Computed values

According to HSE06, a pair made of an oxygen vacancy and magnesium substituting for hafnium in monoclinic hafnium oxide (defect charge -1, S = 1/2, O position (3 × Hf, d_avg = 2.08 Å), ~C1 point symmetry) has a net spin on all the Hf atoms of 0.61 electrons, a net spin on all the Mg atoms of 0.07 electrons and a net spin on all the O atoms of 0.32 electrons.